With r2SCAN+D3(BJ), we obtain for AgC$_{4}$N$_{3}$ (Ima2, No. 46) (remark: doubtful) an electron effective mass of 3.49 m_e.
Calculations on a two-dimensional structure of HfSn$_{2}$S$_{4}$Se$_{2}$ (C2/m, No. 12) (1L nanosheet) with r2SCAN+rVV10 yield an electron effective mass of 0.62 m_e.
Calculations on Sn$_{2}$Ge$_{2}$S$_{3}$Se$_{5}$ (Pm, No. 6) with PBEsol+D3(BJ) yield an electron effective mass of 0.46 m_e.
Calculations on InGa$_{4}$P$_{4}$Sb (Imm2, No. 44) with r2SCAN meta-GGA yield an electron effective mass of 0.32 m_e.
Calculations on Sc$_{2}$BiSbO$_{8}$ (Cmmm, No. 65) with LAK yield an electron effective mass of 0.34 m_e.
With DFT (PBEsol), we obtain for CsRbMg$_{2}$P$_{2}$ (P4mm, No. 99) an electron effective mass of 0.40 m_e.
Calculations on Cd$_{2}$Hg$_{2}$ZnS$_{5}$ (I$\bar{4}$m2, No. 119) with DFT (PBEsol) yield an electron effective mass of 0.06 m_e.
With EV93, we obtain for AgCdInS$_{3}$ (Cm, No. 8) an electron effective mass of 0.17 m_e.